Calculated properties

1. H4FeO2Br2 in C2/m, monoclinic: LDA+U Debye temperature Θ_D from the average sound velocity 272.5 K
2. Mn3Co4Ge in I4/mmm, tetragonal, (100) biaxial strain, ε = -0.8%: r²SCAN calculated band gap 0.00 eV
3. MgGeSb2O8 in C2/m, monoclinic: r²SCAN calculated density 5.221 g/cc, average nearest-neighbor distance 1.878 angstrom, lattice constant a 8.578 angstrom, length of lattice vector b 5.535 angstrom, unit-cell parameter c 6.281 angstrom, angle between the a and c axes of the conventional cell 92.05 degrees
4. GaAl2BN4 in I-42m, tetragonal: PET-OMAD-S (machine-learned potential) (remark: without LO-TO splitting) highest optical phonon frequency at Γ 793 1/cm